crystal & theory & remark & result \\
\hline
Ti–Zr–O glass (18 at.% Ti, 15.3 at.% Zr and 66.7 at.% O) & r²SCAN & a learned potential made the glass & static k value 26.9 \\
Ta–Hf–O glass (26.6 at.% Ta, 2.3 at.% Hf and 71.1 at.% O) & r²SCAN & a learned potential made the glass & static k value 18.7 \\
SiTe glass (atomic ratio Si:Te = 47:53) & r²SCAN with HSE06's shift & a learned potential made the glass & n at 1550 nm 3.093 \\
amorphous Zn80Si20 oxide & r²SCAN+rVV10 & a learned potential made the glass & density 4.846 g/cm^3; elastic modulus 84.9 GPa; average number of nearest neighbors per cation 4.17; bond length averaged over all bonds 1.916 angstrom; energy of formation from the elements -1.94 eV per atom \\